DFT results

[r²SCAN on HSE06 geometries] zinc-blende GaAs (F-43m), As on Ga's site next to B on Ga's site, charge +1, spin 1/2, about Cs symmetry: net spin magnetization summed over all As sites = 0.86 electrons, net spin magnetization summed over all B sites = 0.02 electrons, net spin magnetization summed over all Ga sites = 0.12 electrons